Computed values

- PtPdSi in I-4m2, neutral Pt-on-Si antisite, under +3% of biaxial strain in the (001) plane, 24-atom cell, from the pure elements: SevenNet-0 (machine-learned potential) formation energy 3.05 eV
- tetragonal CaBe2Ge2 in P4/nmm, #129, (100) surface, 4.0 Å thick: SevenNet-0 (machine-learned potential) surface energy per unit area 0.79 J/m²